Simulation summary

Compound, Space group, Method, Frequency of the softest zone-centre optic mode with a machine-learning interatomic potential (negative when imaginary) [cm^-1], ML-potential frequency of the top Gamma-point phonon excluding the LO shift [cm^-1], "Lowest cell-doubling zone-boundary phonon frequency (MLIP, imaginary modes shown as negative) [cm^-1]", "Largest imaginary phonon frequency from a machine-learning potential (given as negative, 0 if none) [cm^-1]", Maximum phonon frequency (machine-learning potential) [cm^-1], First moment of the normalised phonon DOS from a machine-learned potential [cm^-1]
Y2NiBi4, P-4m2, "PET-MAD, harmonic, on a structure that the potential relaxed and DFT didn't", 33, 182, 16, 0, 183, 94
Pb2InGaTe5, Pna21, "PET-MAD, harmonic, on a structure that the potential relaxed and DFT didn't", 15, 217, 8, 0, 217, 94
NiCo3S4, P-3m1, "PET-OMat, harmonic, on a structure that the potential relaxed and DFT didn't", 61, 433, 31, 0, 437, 256
Pt4Ge, I4/mmm, "PET-MAD, harmonic, on a structure that the potential relaxed and DFT didn't", 43, 259, 27, 0, 259, 125